With r2SCAN+rVV10, from the Fermi surface, we obtain for Pt₂Sc₃ (P-3m1) a ⟨ωp⟩ of 3.94 eV. Calculations on CuInO₈W₂ (C2/c) with DFT-r2SCAN yield a κL along a at room temperature (BTE, r2SCAN) of 2.84 W m-1 K-1, a lattice contribution to the thermal conductivity along b at room temperature (Boltzmann transport, r2SCAN meta-GGA) of 2.32 W m-1 K-1, a c-axis lattice thermal conductivity at room temperature from the Boltzmann transport equation with r2SCAN of 4.94 W m-1 K-1, a phonon mean free path at which the normalized cumulative κL reaches 0.5 (BTE with r2SCAN, T = 300 K) of 20.4 nm, an average lattice thermal conductivity κL at room temperature without isotope scattering (Boltzmann transport equation, r2SCAN) of 3.37 W m-1 K-1 and a 4-phonon to total scattering rate ratio for heat-carrying modes (phonon BTE, r2SCAN, 300 K) of 11.9 %. Calculations on HfS₅SeZr (Pm) with DFT-r2SCAN yield a phonon frequency with the largest IR intensity of 236 cm⁻¹, an integrated molar absorption coefficient of the strongest IR line of 684 km/mol per formula unit, a total integrated infrared absorption intensity per unit volume of 10.36 km/mol per Å³, a ratio of strongest-line to total infrared intensity (I_max/I_tot) of 37 % and a maximum phonon frequency ω_max at the Gamma point (no NAC) of 534 cm⁻¹. Calculations on C₂TaZr₂ (C2/m) with DFT-r2SCAN yield a line resistivity at 8 nm linewidth and 300 K (square cross-section, r2SCAN) of 41.3 μΩ·cm. With DFT-r2SCAN, we obtain for the (131) surface plane of Bi₂Ca (Cmcm) a WF of 3.9 eV. With r2SCAN+rVV10, we obtain for Sb₂Sc₃Se (Immm) an E_f of -1.4 eV/atom. Calculations on Ag₂MgO₄ (I4₁/amd) with r2SCAN+U yield a crystal density of 5.38 g cm⁻³ and an E_hull (compound itself excluded from the hull) of 119 meV atom⁻¹. Calculations on the (01-12) surface plane of Fe₄HfTa (P-3m1) with r2SCAN+rVV10 yield an E_surf of 3.1 J/m². Calculations on CuGaSe₄Sn (I-4) with DFT-r2SCAN yield a crystal density of 5.36 g cm⁻³, an E_hull (compound itself excluded from the hull) of 7 meV atom⁻¹ and a cohesive energy per atom of 3.38 eV/atom. Measurements on CuGaSe4Sn (tetragonal) find a density of 5.42 g/cm³ (calculated from X-ray cell). Calculations on As₃Ge₃Rb (Pnma) (temperature: 300, mass of: Rb, mass: 39.1) with Boltzmann equation in r2SCAN+rVV10, with Rb's mass set to 39.1 yield an orientation-averaged phonon thermal conductivity at room temperature from the Boltzmann transport equation using r²SCAN and a modified mass for one element of 2.78 W m-1 K-1, a largest principal value of the r2SCAN BTE lattice thermal conductivity tensor at room temperature with the mass of one element artificially altered of 6.43 W m-1 K-1, a lattice thermal conductivity along the least conductive direction at room temperature (BTE, r2SCAN, one element's atomic mass modified) of 0.49 W m-1 K-1, a ratio of κph along the most conductive direction to that along the least conductive at room temperature with one element assigned a different mass (Boltzmann transport, r²SCAN meta-GGA) of 13.03, an isotopically pure average lattice thermal conductivity at room temperature (r2SCAN, BTE, one element's mass changed) of 2.88 W m-1 K-1 and a mean relative phonon linewidth at room temperature (BTE, r2SCAN, one element's mass changed) of 1.05 %. Calculations on LiPt₂Ti (I4/mmm) with DFT-r2SCAN yield an E_f of -0.9 eV/atom. With DFT-r2SCAN, we obtain for Fe₅Ir₇ (I-4m2) a compression modulus of 260 GPa. With DFT-r2SCAN, we obtain for GaO₃Sc (P6₃/mmc) a calculated electronic band gap of 3.5 eV. With r2SCAN+rVV10, we obtain for Ba₂O₃Zn (Immm) (NM calculation) a calculated electronic band gap of 1.1 eV. With Boltzmann equation in the hybrid HSE06+D3, we obtain for Se₄Sn₃ (R-3m) (remark: without scattering by electrons; metallic, and in good metals electrons carry most of the heat; the lattice part leaves out scattering by electrons, so may be too high) a maximum-to-minimum directional phonon thermal conductivity ratio at room temperature from HSE06 of 4.82, a κL along the lowest-κL direction (HSE06, 300 K) of 0.56 W m-1 K-1 and an average lattice thermal conductivity at room temperature from the Boltzmann transport equation (HSE06) of 1.97 W m-1 K-1. With Boltzmann equation in the hybrid HSE06, we obtain for Co₄CuInS₈ (F-43m) a relative coherence contribution to the lattice thermal conductivity at room temperature (BTE, HSE06) of 1.59 %, a ratio of κL along the most conductive direction to that along the least conductive at room temperature (Boltzmann transport, HSE06) of 1.00, a lowest directional lattice thermal conductivity at room temperature from the Boltzmann transport equation with HSE06 of 14.27 W m-1 K-1, a mean relative phonon linewidth at room temperature (HSE06) of 0.7 % and a κl,avg (HSE06, T = 300 K) of 14.27 W m-1 K-1. With DFT-r2SCAN, we obtain for MgTi3N (Pm-3m) an E_f of -0.8 eV/atom. Calculations on BeSe₄Zn₃ (P-43m) with r2SCAN+rVV10 yield a maximum acousto-optic figure of merit M2 for longitudinal waves of 3.51 10⁻¹⁵ s³/kg, a maximum Brillouin figure of merit n⁷p²/(ρv) of 60.6 10⁻⁹ m² s/kg, a mean refractive index change per unit pressure of -0.39 10⁻³ per GPa and a maximum stress-optic coefficient of 18.2 per TPa. With r2SCAN+rVV10, we obtain for CuGaLaO₅Sr (Cc) a cell volume per atom of 13 Å³ per atom. Calculations on AlGeSe (R-3m) with DFT-r2SCAN yield a calculated electronic band gap of 1.2 eV. With DD-r2SCANH with spin-orbit coupling, we obtain for ternary skutterudite Ge3Ir2S3 (R-3) a calculated electronic band gap of 1.5 eV. With DFT-r2SCAN, we obtain for GaInN₂ (Pna2₁) an E_f of -0.4 eV/atom. Calculations on BiSSbTe₂ (R3m) with DFT-HSE06 (remark: without spin-orbit coupling) yield a calculated electronic band gap of 0.6 eV. With Eliashberg theory (on r2SCAN's linear response, with PBEsol's spin-orbit correction), we obtain for CuGa₃Hf₂ (Cm) a r2SCAN electronic specific heat coefficient γ, including any spin-orbit correction of 6.24 mJ/(mol K²), a r2SCAN superconducting critical temperature from the anisotropic Eliashberg equations with any spin–orbit coupling (SOC) correction applied of 0.0 K, an electron-phonon interaction constant λ of 0.31, a Tc (isotropic Migdal–Eliashberg) of 0.0 K, a λ⟨ω²⟩ (r2SCAN, with any SOC correction) of 82 meV² and a r2SCAN logarithmically averaged phonon energy ħω_log, with the spin-orbit coupling correction if any of 13.7 meV. Calculations on CaMg4Zn (Pmma) with r2SCAN, from the optical spectrum yield an intraband plasma energy ħω_p of 4.96 eV. Calculations on AlN₃Ti₄ MAX phase (wavelength: 633, thickness: 10) with DFT-r2SCAN yield a minimum plasma frequency over polarization directions of 1.66 eV, a second-largest principal plasma energy ħω_p as a fraction of the largest of 0.96, a reflectance at 633 nm of 66 %, a localized surface plasmon resonance quality factor −ε1/ε2 at 633 nm of 0.35, a CIE 1976 lightness (L*) of 84 and a CIELAB red–green component of -1. With DFT-r2SCAN, we obtain for Mg₂Na₃S₆Sb (C2/m) a shear modulus μ of 34 GPa and a Young's modulus E of 83 GPa. Calculations on inverse spinel O₄SnZn₂ (Imma) (plane: (1 0 0), donors: 5, acceptors: 5, bias: 0.3, permittivity: 2.8) with HSE06 with spin-orbit coupling, on the junction's k-mesh yield a calculated junction material's electronic gap including spin–orbit effects of 2.82 eV. With DFT-r2SCAN, we obtain for Cu5Zn2Ge (Pm) a cell volume per atom of 12 Å³ per atom. Calculations on B-type O₃Tb₂ with DFT-r2SCAN yield a crystal density of 8.70 g cm⁻³ and an E_hull (compound itself excluded from the hull) of 25 meV atom⁻¹. In experiments on O3Tb2 (C2/m), the density is 8.561 g/cm³ (monoclinic). With DFT-r2SCAN, we obtain for YPtAl (Pnma) a crystal density of 8.78 g cm⁻³, an E_hull (compound itself excluded from the hull) of -71 meV atom⁻¹, a cohesive energy per atom of 5.71 eV/atom and a density of states at the Fermi level of 0.47 per eV per atom. Calculations on MgZn4Te5 (P3m1) with DFT-r2SCAN yield a cell volume per atom of 30 Å³ per atom.